Relaxed structures from a DFT study of these cases:
- a Si vacancy with added 3 H near the interface of nitrided SiO2 on 4H-SiC(11-20)
- a Si vacancy near the interface of nitrided SiO2 on 4H-SiC(11-20)

They can include metastable forms and reference structures, such as a clean host or a free molecule. Learned potentials proposed many of the starting structures, and made any amorphous part.

A periodic cell (C68H7N12O60Si106, net moment 1 μB), relaxed in r2SCAN:
253
Lattice="10.6618 0 0 0 10.0772 0 0.2082 1.0451 27.3764" pbc="T T T"
Si 2.639 0.175 0.597
C 2.727 2.136 0.56
Si 0.952 2.887 0.634
Si 8.019 0.406 0.725
Si 9.954 5.391 0.68
Si 6.201 7.822 0.709
C 6.306 9.695 0.699
Si 6.271 2.86 0.779
Si 4.591 5.292 0.775
Si 0.938 7.847 0.771
N 1.008 9.61 0.848
N 7.857 2.157 0.906
N 0.88 4.649 0.85
N 6.216 4.612 0.894
N 4.627 7.044 0.905
N 10.012 7.142 0.896
C 0.045 2.134 2.131
C 8.938 4.674 2.122
C 7.208 7.178 2.15
C 3.622 9.666 2.126
Si 0.079 0.245 2.169
Si 5.379 0.27 2.197
C 5.351 2.153 2.242
Si 3.586 2.751 2.2
Si 8.915 2.784 2.174
C 3.587 4.648 2.217
Si 1.823 5.279 2.201
Si 7.168 5.291 2.195
C 1.878 7.16 2.219
Si 3.649 7.759 2.207
Si 8.983 7.805 2.178
C 8.966 9.707 2.155
Si 2.723 0.226 3.709
Si 8.073 0.255 3.733
C 2.698 2.125 3.725
C 8.068 2.158 3.748
Si 0.922 2.759 3.72
C 0.939 4.652 3.746
Si 9.826 5.29 3.725
C 9.834 7.191 3.747
Si 6.302 7.806 3.73
C 0.942 9.694 3.738
C 6.29 9.698 3.725
Si 6.275 2.774 3.761
C 6.289 4.668 3.757
Si 4.498 5.281 3.76
C 4.521 7.182 3.764
Si 0.961 7.801 3.753
Si 0.064 0.247 5.281
Si 5.398 0.247 5.269
C 0.054 2.141 5.274
C 5.385 2.142 5.286
Si 3.604 2.759 5.273
Si 8.943 2.769 5.288
C 3.609 4.648 5.289
C 8.944 4.658 5.272
Si 1.831 5.28 5.283
Si 7.169 5.29 5.288
C 1.846 7.178 5.286
C 7.18 7.185 5.271
Si 3.624 7.804 5.289
Si 8.954 7.807 5.283
C 3.618 9.693 5.262
C 8.949 9.696 5.276
C 2.721 2.141 6.819
C 8.052 2.145 6.827
Si 0.944 2.764 6.816
Si 6.275 2.769 6.822
C 0.947 4.653 6.822
C 6.28 4.658 6.825
Si 4.502 5.285 6.825
Si 9.835 5.288 6.816
C 4.51 7.181 6.826
C 9.841 7.182 6.818
Si 0.956 7.804 6.82
Si 6.286 7.807 6.807
C 0.951 9.693 6.824
C 6.282 9.695 6.808
Si 2.726 10.325 6.812
Si 8.059 10.327 6.818
C 1.851 7.18 8.35
C 7.175 7.184 8.339
Si 5.393 10.329 8.343
C 5.386 2.145 8.353
C 10.717 2.14 8.357
Si 3.61 2.768 8.362
Si 8.941 2.765 8.368
C 3.614 4.657 8.362
C 8.944 4.654 8.357
Si 1.838 5.285 8.357
Si 7.169 5.291 8.358
Si 3.624 7.807 8.363
Si 8.953 7.804 8.353
C 3.615 9.697 8.355
C 8.948 9.694 8.36
Si 10.724 10.324 8.368
C 2.716 2.144 9.908
C 8.048 2.142 9.912
Si 0.938 2.761 9.9
Si 6.271 2.778 9.887
C 0.947 4.649 9.894
C 6.282 4.66 9.896
Si 4.506 5.291 9.899
Si 9.834 5.28 9.896
C 4.515 7.189 9.907
C 9.86 7.175 9.875
Si 0.964 7.801 9.882
Si 6.292 7.812 9.876
C 0.952 9.691 9.917
C 6.281 9.699 9.876
Si 2.725 10.327 9.901
Si 8.06 10.325 9.903
C 7.254 7.159 11.335
C 10.715 2.132 11.439
C 5.378 2.186 11.419
C 8.937 4.637 11.444
C 3.622 4.668 11.435
Si 1.837 5.278 11.426
Si 7.167 5.286 11.438
C 1.84 7.185 11.412
Si 3.617 7.814 11.443
Si 8.997 7.803 11.411
C 3.609 9.711 11.448
C 8.953 9.693 11.444
Si 5.385 10.355 11.385
Si 8.931 2.75 11.462
Si 3.591 2.784 11.451
Si 10.728 10.314 11.473
H 6.826 7.571 12.244
C 6.29 9.966 12.934
C 8.035 2.142 13.05
C 2.675 2.158 13.037
Si 0.9 2.731 13.006
Si 6.254 2.787 12.992
C 0.937 4.635 12.973
C 6.281 4.694 13.028
Si 4.481 5.301 13.002
Si 9.849 5.283 12.958
C 4.434 7.172 13.024
C 9.879 7.17 12.959
Si 0.99 7.79 12.976
Si 8.101 10.291 13.02
Si 2.708 10.351 12.998
H 5.453 7.547 13.056
C 0.957 9.682 13.076
N 10.594 2.012 14.326
N 5.225 2.191 14.297
N 3.493 4.638 14.316
N 1.977 7.113 14.267
Si 1.886 5.371 14.413
N 9.033 9.582 14.371
Si 5.328 10.507 14.396
Si 9.015 2.772 14.546
Si 3.634 2.896 14.478
Si 7.263 5.353 14.511
N 7.447 7.089 14.541
Si 3.545 7.843 14.496
Si 9.017 7.817 14.487
C 3.639 9.711 14.486
C 9.025 4.673 14.559
Si 10.621 10.341 14.569
H 6.693 7.625 14.951
H 3.123 10.081 15.383
O 6.318 10.052 15.588
O 0.961 5.088 15.743
O 9.851 7.132 15.745
H 8.437 2.271 15.813
O 6.43 4.853 15.81
Si 10.038 5.503 15.926
O 4.197 7.348 15.907
O 3.118 2.53 15.999
O 0.468 9.911 16.085
O 4.134 4.683 17.147
Si 5.722 5.026 17.234
Si 6.389 10.005 17.175
Si 3.314 3.318 17.42
O 9.551 5.066 17.41
Si 4.635 7.589 17.444
O 7.777 9.332 17.586
O 5.844 6.553 17.741
O 5.145 9.106 17.668
Si 0.54 9.967 17.72
O 6.404 1.414 17.753
O 0.386 1.434 18.141
O 1.886 3.575 18.099
O 6.385 3.993 18.276
O 1.962 9.428 18.273
O 4.205 2.483 18.5
O 3.424 7.321 18.476
O 10.083 9.133 18.565
Si 5.812 2.549 18.715
Si 0.934 2.654 19.028
Si 9.873 5.019 18.992
Si 8.531 9.272 19.009
O 0.437 6.035 19.324
Si 2.745 8.5 19.352
O 10.308 3.53 19.452
O 7.89 8.014 19.792
O 8.614 5.486 19.908
O 8.264 10.579 19.941
O 3.943 9.304 20.074
O 6.286 2.296 20.221
O 1.808 2.149 20.285
O 1.783 7.905 20.51
Si 0.659 6.78 20.749
Si 8.43 6.858 20.772
Si 7.204 1.188 20.965
O 9.898 7.395 21.236
Si 4.562 9.77 21.486
O 6.15 10.127 21.467
O 3.752 1.036 21.845
Si 2.354 1.826 21.756
O 1.041 5.703 21.903
O 7.46 6.623 22.033
O 8.053 1.957 22.113
O 1.182 0.96 22.477
O 4.299 8.577 22.545
O 2.649 3.161 22.629
O 9.686 4.108 22.637
O 7.005 4.214 22.936
Si 8.329 3.271 23.032
Si 0.182 5.145 23.164
Si 6.84 5.79 23.294
O 5.304 6.299 23.559
Si 4.943 7.876 23.847
O 10.178 6.357 23.971
O 6.397 8.527 24.054
Si 1.03 10.834 24.074
Si 2.319 3.386 24.198
O 1.202 4.534 24.25
O 10.141 10.713 24.439
O 1.919 9.579 24.525
O 8.591 2.784 24.561
O 7.691 5.978 24.669
O 1.656 2.051 24.824
O 8.89 8.256 25.043
O 7.565 10.522 25.009
O 3.607 3.747 25.087
Si 9.099 6.656 25.114
O 4.017 8.217 25.143
Si 8.9 1.331 25.191
Si 7.436 8.933 25.195
Si 2.859 9.17 25.774
Si 4.049 3.998 26.618
O 9.54 6.124 26.579
O 6.911 8.401 26.621
O 3.4 10.492 26.614
O 9.174 1.32 26.777
O 5.602 3.48 26.826
H 0.416 3.621 26.777
O 4.117 5.626 26.842
O 1.893 8.368 26.797
H 5.976 11.087 27.184

A periodic cell (C68H7N12O60Si106, charge +1), relaxed in r2SCAN:
253
Lattice="10.6618 0 0 0 10.0772 0 0.2082 1.0451 27.3764" pbc="T T T"
Si 2.623 0.17 0.588
C 2.712 2.131 0.554
Si 0.936 2.881 0.624
Si 8.004 0.4 0.716
Si 9.937 5.386 0.67
Si 6.182 7.819 0.701
C 6.29 9.691 0.694
Si 6.257 2.854 0.772
N 0.862 4.643 0.842
Si 4.576 5.288 0.768
Si 0.921 7.842 0.758
N 0.993 9.605 0.841
N 7.842 2.151 0.901
N 6.2 4.607 0.89
N 4.61 7.039 0.902
N 9.996 7.137 0.891
C 0.029 2.128 2.124
C 8.921 4.668 2.116
C 7.19 7.173 2.144
C 3.605 9.66 2.122
C 8.949 9.701 2.15
Si 0.062 0.24 2.158
Si 5.362 0.265 2.19
C 5.335 2.148 2.238
Si 3.57 2.745 2.191
Si 8.9 2.778 2.164
C 3.57 4.643 2.212
Si 1.806 5.274 2.189
Si 7.152 5.286 2.186
C 1.86 7.154 2.209
Si 3.631 7.754 2.199
Si 8.965 7.8 2.168
Si 2.706 0.219 3.699
Si 8.056 0.249 3.723
C 2.682 2.119 3.72
C 8.051 2.151 3.743
Si 0.906 2.753 3.708
C 0.921 4.645 3.737
Si 9.808 5.284 3.712
C 9.816 7.184 3.74
Si 0.942 7.795 3.737
Si 6.284 7.8 3.72
C 0.925 9.687 3.731
C 6.273 9.692 3.722
Si 6.259 2.768 3.752
C 6.271 4.662 3.751
Si 4.481 5.275 3.75
C 4.503 7.176 3.761
Si 0.046 0.24 5.267
Si 5.38 0.24 5.261
C 5.369 2.135 5.283
C 10.699 2.134 5.266
Si 3.588 2.751 5.263
Si 8.926 2.762 5.276
C 3.591 4.641 5.283
C 8.925 4.652 5.265
Si 1.813 5.273 5.267
Si 7.151 5.284 5.277
C 1.827 7.17 5.273
C 7.16 7.178 5.269
Si 3.604 7.797 5.28
Si 8.934 7.801 5.271
C 3.6 9.686 5.26
C 8.931 9.69 5.271
C 2.705 2.133 6.816
C 8.036 2.138 6.823
Si 0.928 2.757 6.801
Si 6.259 2.761 6.812
C 0.929 4.644 6.81
C 6.261 4.649 6.819
Si 4.485 5.276 6.813
Si 9.816 5.281 6.801
C 4.489 7.172 6.829
C 9.819 7.175 6.813
Si 0.935 7.797 6.795
Si 6.264 7.8 6.799
C 0.933 9.686 6.817
C 6.263 9.688 6.809
Si 2.709 10.316 6.802
Si 8.04 10.321 6.806
C 10.701 2.133 8.348
C 8.925 4.647 8.348
Si 1.82 5.275 8.334
Si 7.151 5.282 8.345
C 1.827 7.17 8.328
C 7.145 7.177 8.339
Si 8.92 7.799 8.336
Si 5.378 10.319 8.342
Si 10.703 10.32 8.35
C 5.372 2.135 8.354
Si 3.597 2.758 8.352
Si 8.925 2.758 8.355
C 3.598 4.649 8.359
Si 3.6 7.798 8.357
C 3.599 9.685 8.358
C 8.928 9.688 8.355
Si 0.911 7.799 9.824
C 2.704 2.132 9.907
C 8.039 2.136 9.912
Si 0.924 2.747 9.882
Si 6.26 2.765 9.88
C 0.925 4.634 9.872
C 6.269 4.645 9.89
Si 4.496 5.273 9.889
Si 9.812 5.274 9.878
C 4.498 7.174 9.933
C 9.813 7.171 9.868
Si 6.276 7.806 9.878
C 0.932 9.685 9.906
C 6.267 9.693 9.889
Si 2.708 10.319 9.892
Si 8.047 10.32 9.895
C 1.786 7.171 11.326
C 10.71 2.123 11.435
C 5.377 2.172 11.429
Si 3.588 2.761 11.441
C 3.607 4.644 11.423
C 8.935 4.634 11.442
Si 1.821 5.256 11.379
Si 7.161 5.275 11.415
C 7.222 7.139 11.351
Si 3.534 7.821 11.404
Si 8.97 7.804 11.414
Si 5.387 10.351 11.407
Si 8.926 2.747 11.455
C 3.601 9.7 11.458
C 8.935 9.694 11.452
Si 10.713 10.308 11.458
H 6.721 7.454 12.263
C 0.948 4.619 12.95
Si 9.857 5.277 12.948
Si 0.998 7.806 12.865
C 2.68 2.139 13.042
C 8.032 2.158 13.05
Si 0.904 2.71 12.994
Si 6.257 2.81 12.981
C 6.267 4.733 13.023
Si 4.436 5.24 13.001
C 9.903 7.167 12.965
C 6.269 9.848 12.974
Si 2.712 10.346 12.999
Si 8.08 10.318 13.021
C 3.916 7.057 13.128
H 6.172 8.773 13.129
C 0.968 9.669 13.08
N 2.334 7.032 13.967
N 10.601 2.01 14.323
N 5.26 2.2 14.303
N 3.518 4.56 14.33
Si 1.951 5.294 14.352
N 9.032 9.599 14.362
Si 5.373 10.545 14.417
Si 3.652 2.838 14.497
Si 9.022 2.781 14.544
Si 7.279 5.372 14.51
N 7.458 7.109 14.538
Si 9.028 7.843 14.48
C 3.658 9.792 14.533
C 9.05 4.688 14.558
Si 10.621 10.341 14.576
Si 3.686 7.983 14.662
H 6.769 7.607 15.091
H 3.149 10.191 15.421
O 6.308 10.024 15.621
O 1.025 5.265 15.688
O 9.878 7.182 15.737
H 8.446 2.286 15.813
O 6.451 4.885 15.81
Si 10.068 5.552 15.913
O 3.156 2.496 16.023
O 4.21 7.412 16.052
O 0.489 9.895 16.077
O 4.173 4.681 17.142
Si 5.761 5.025 17.248
Si 6.453 10.024 17.209
Si 3.359 3.313 17.435
O 9.635 5.086 17.393
Si 4.718 7.61 17.595
O 7.86 9.37 17.573
O 6.458 1.447 17.737
Si 0.579 9.951 17.721
O 5.91 6.543 17.779
O 5.247 9.118 17.783
O 0.46 1.423 18.127
O 1.923 3.582 18.087
O 2 9.363 18.228
O 6.434 3.996 18.278
O 4.253 2.489 18.512
O 3.517 7.323 18.617
O 10.13 9.134 18.586
Si 5.861 2.556 18.728
Si 0.979 2.651 19.025
Si 9.922 5.023 18.991
Si 8.575 9.272 19.022
O 0.479 6.038 19.343
O 10.343 3.523 19.424
Si 2.753 8.523 19.404
O 7.906 8.001 19.756
O 8.642 5.482 19.876
O 8.291 10.566 19.961
O 3.901 9.407 20.102
O 6.333 2.299 20.226
O 1.855 2.149 20.278
O 1.77 7.939 20.541
Si 0.666 6.79 20.774
Si 8.433 6.846 20.753
Si 7.233 1.185 20.987
O 9.891 7.394 21.229
Si 4.564 9.814 21.519
O 6.16 10.138 21.472
Si 2.366 1.847 21.772
O 3.782 1.088 21.912
O 1.047 5.719 21.926
O 7.446 6.608 21.997
O 8.08 1.957 22.129
O 1.19 0.967 22.465
O 4.295 8.591 22.537
O 2.612 3.2 22.626
O 9.688 4.123 22.645
O 7.005 4.212 22.928
Si 8.335 3.28 23.044
Si 0.181 5.16 23.184
Si 6.832 5.79 23.275
O 5.297 6.304 23.536
Si 4.936 7.878 23.838
O 10.173 6.381 23.972
O 6.389 8.531 24.045
Si 1.021 10.838 24.063
Si 2.302 3.398 24.204
O 1.188 4.549 24.28
O 10.13 10.72 24.422
O 1.907 9.58 24.515
O 8.591 2.795 24.573
O 7.684 5.99 24.646
O 1.645 2.054 24.815
O 8.878 8.268 25.049
O 7.553 10.531 25.002
O 3.6 3.743 25.081
Si 9.086 6.668 25.11
O 4.005 8.215 25.133
Si 8.893 1.333 25.187
Si 7.422 8.942 25.189
Si 2.845 9.166 25.763
Si 4.037 3.993 26.612
O 9.517 6.122 26.573
O 6.889 8.403 26.612
O 3.386 10.486 26.609
O 9.165 1.309 26.775
O 5.588 3.473 26.823
H 0.397 3.611 26.77
O 4.102 5.622 26.837
O 1.878 8.364 26.786
H 5.958 11.084 27.18

A periodic cell (C68H7N12O60Si106, charge +1), relaxed in r2SCAN:
253
Lattice="10.6618 0 0 0 10.0772 0 0.2082 1.0451 27.3764" pbc="T T T"
Si 2.639 0.174 0.591
C 2.729 2.134 0.559
Si 0.954 2.885 0.629
Si 8.02 0.405 0.719
Si 9.954 5.39 0.674
Si 6.201 7.82 0.704
C 6.307 9.694 0.697
Si 6.273 2.858 0.775
Si 4.592 5.291 0.77
Si 0.938 7.845 0.767
N 1.009 9.608 0.849
N 7.858 2.155 0.907
N 0.88 4.647 0.851
N 6.216 4.61 0.895
N 4.628 7.042 0.906
N 10.013 7.14 0.898
C 0.046 2.132 2.13
C 8.939 4.672 2.122
C 7.208 7.177 2.15
C 3.622 9.664 2.126
Si 0.079 0.244 2.163
Si 5.379 0.269 2.191
C 5.353 2.151 2.242
Si 3.587 2.749 2.195
Si 8.917 2.782 2.169
C 3.587 4.646 2.217
Si 1.824 5.278 2.196
Si 7.169 5.29 2.19
C 1.877 7.159 2.22
Si 3.649 7.758 2.202
Si 8.982 7.804 2.174
C 8.966 9.705 2.154
Si 2.724 0.224 3.702
Si 8.074 0.254 3.726
C 2.699 2.123 3.725
C 8.069 2.156 3.748
Si 0.924 2.758 3.715
C 0.939 4.65 3.746
Si 9.826 5.288 3.719
C 9.834 7.189 3.747
Si 0.961 7.799 3.748
Si 6.302 7.804 3.724
C 0.943 9.692 3.738
C 6.291 9.696 3.725
Si 6.276 2.772 3.755
C 6.289 4.666 3.757
Si 4.498 5.28 3.754
C 4.521 7.181 3.764
Si 0.065 0.246 5.275
Si 5.398 0.245 5.261
C 0.055 2.139 5.274
C 5.386 2.14 5.287
Si 3.604 2.758 5.267
Si 8.944 2.767 5.281
C 3.608 4.647 5.289
C 8.943 4.656 5.273
Si 1.831 5.279 5.278
Si 7.169 5.289 5.282
C 1.846 7.176 5.287
C 7.18 7.183 5.272
Si 3.624 7.803 5.283
Si 8.954 7.806 5.278
C 3.618 9.692 5.263
C 8.95 9.694 5.276
C 2.721 2.141 6.82
C 8.052 2.142 6.826
Si 0.945 2.764 6.809
Si 6.275 2.769 6.814
C 0.946 4.652 6.824
C 6.278 4.656 6.825
Si 4.501 5.284 6.819
Si 9.836 5.287 6.809
C 4.51 7.18 6.827
C 9.841 7.18 6.819
Si 0.957 7.803 6.815
Si 6.285 7.804 6.801
C 0.952 9.692 6.825
C 6.284 9.692 6.808
Si 2.726 10.324 6.804
Si 8.061 10.325 6.81
C 7.175 7.183 8.342
Si 8.953 7.8 8.349
Si 5.391 10.329 8.33
C 5.384 2.144 8.354
C 10.717 2.139 8.357
Si 3.608 2.771 8.357
Si 8.942 2.764 8.356
C 3.613 4.657 8.363
C 8.942 4.652 8.358
Si 1.837 5.286 8.353
Si 7.169 5.288 8.351
C 1.851 7.18 8.351
Si 3.623 7.806 8.357
C 3.616 9.698 8.355
C 8.951 9.691 8.361
Si 0.065 10.324 8.362
C 2.713 2.147 9.911
C 8.045 2.14 9.908
Si 0.934 2.763 9.895
Si 6.274 2.778 9.873
C 0.945 4.649 9.896
C 6.277 4.661 9.901
Si 4.501 5.292 9.896
Si 9.833 5.276 9.893
C 4.515 7.191 9.909
C 9.862 7.172 9.879
Si 0.967 7.8 9.879
Si 6.29 7.808 9.872
C 0.957 9.691 9.919
C 6.284 9.701 9.873
Si 2.724 10.332 9.892
Si 8.065 10.323 9.895
C 7.255 7.168 11.338
C 10.71 2.134 11.442
C 5.375 2.208 11.43
Si 8.928 2.744 11.446
C 3.622 4.673 11.439
Si 1.831 5.28 11.428
Si 7.162 5.288 11.44
C 1.842 7.188 11.416
Si 3.62 7.813 11.442
Si 9.003 7.796 11.412
C 8.962 9.691 11.441
Si 5.375 10.361 11.354
Si 3.571 2.788 11.455
C 8.93 4.634 11.453
C 3.61 9.717 11.453
Si 10.74 10.316 11.471
H 6.83 7.562 12.258
C 6.311 10.107 12.919
C 2.668 2.166 13.044
Si 0.892 2.738 13.01
Si 6.24 2.813 13.002
C 0.934 4.639 12.979
C 6.277 4.708 13.032
Si 4.476 5.312 13.008
Si 9.846 5.279 12.966
C 4.437 7.186 13.025
C 9.877 7.168 12.964
Si 0.992 7.792 12.98
Si 8.146 10.272 13.021
Si 2.709 10.361 13.004
C 8.008 2.139 13.054
H 5.462 7.545 13.068
C 0.96 9.685 13.079
N 10.581 2.011 14.327
N 5.217 2.222 14.311
N 3.486 4.653 14.318
N 1.978 7.123 14.271
Si 1.88 5.382 14.422
N 9.042 9.578 14.374
Si 5.323 10.549 14.429
Si 3.615 2.916 14.493
Si 7.257 5.358 14.522
N 7.439 7.101 14.539
Si 3.549 7.848 14.503
Si 9.019 7.808 14.496
C 3.649 9.722 14.485
Si 9.01 2.765 14.577
C 9.017 4.666 14.564
Si 10.633 10.341 14.583
H 6.728 7.601 15.061
H 3.139 10.091 15.387
O 6.337 10.059 15.576
O 0.956 5.09 15.745
H 8.424 2.256 15.833
O 6.423 4.862 15.814
O 9.847 7.125 15.752
Si 10.035 5.496 15.945
O 4.206 7.351 15.902
O 3.106 2.539 16.004
O 0.479 9.909 16.087
O 4.13 4.685 17.145
Si 5.718 5.03 17.245
Si 6.397 10.011 17.176
Si 3.308 3.323 17.435
O 9.542 5.053 17.416
Si 4.634 7.595 17.447
O 5.142 9.117 17.644
O 7.781 9.334 17.581
O 6.401 1.428 17.727
O 5.845 6.561 17.738
Si 0.545 9.97 17.732
O 0.384 1.44 18.131
O 1.88 3.58 18.106
O 6.383 3.995 18.278
O 1.969 9.436 18.277
O 4.206 2.483 18.499
O 3.417 7.325 18.464
O 10.084 9.13 18.558
Si 5.813 2.548 18.716
Si 0.929 2.652 19.036
Si 9.866 5.013 19.006
Si 8.533 9.267 19.012
O 0.429 6.033 19.322
Si 2.746 8.5 19.358
O 10.3 3.523 19.457
O 7.887 8.005 19.781
O 8.604 5.482 19.911
O 8.265 10.575 19.935
O 3.957 9.289 20.071
O 6.29 2.284 20.214
O 1.808 2.138 20.282
O 1.778 7.903 20.506
Si 0.655 6.778 20.75
Si 8.424 6.856 20.776
Si 7.208 1.181 20.969
O 9.893 7.396 21.231
Si 4.567 9.762 21.488
O 6.156 10.119 21.466
O 3.756 1.03 21.832
Si 2.356 1.818 21.756
O 1.037 5.7 21.899
O 7.453 6.624 22.034
O 8.057 1.954 22.111
O 1.185 0.951 22.474
O 4.298 8.573 22.547
O 2.65 3.155 22.624
O 9.688 4.103 22.634
O 7.007 4.211 22.931
Si 8.33 3.269 23.031
Si 0.183 5.14 23.164
Si 6.837 5.785 23.294
O 5.302 6.293 23.562
Si 4.943 7.87 23.849
O 10.179 6.353 23.969
O 6.397 8.523 24.055
Si 1.03 10.829 24.072
Si 2.32 3.381 24.193
O 1.205 4.53 24.247
O 10.141 10.708 24.437
O 1.918 9.573 24.526
O 8.591 2.78 24.561
O 7.691 5.973 24.669
O 1.658 2.046 24.821
O 8.891 8.252 25.044
O 7.565 10.518 25.014
O 3.608 3.741 25.084
Si 9.099 6.652 25.11
O 4.019 8.212 25.147
Si 8.901 1.327 25.188
Si 7.437 8.929 25.192
Si 2.86 9.165 25.771
Si 4.051 3.995 26.611
O 9.539 6.12 26.578
O 6.914 8.395 26.621
O 3.401 10.487 26.615
O 9.177 1.319 26.776
O 5.603 3.476 26.826
H 0.415 3.617 26.775
O 4.117 5.623 26.841
O 1.896 8.364 26.799
H 5.977 11.085 27.181
